YbB4 (P4/mbm): calculated and measured properties

### Density
| source | value | notes |
|---|---|---|
| DFT-r2SCAN | 7.15 g/cm³ | calculated |
| r²SCAN+rVV10 | 7.19 g/cm³ | calculated |
| measured | 7.31 g/cm³ | tetragonal |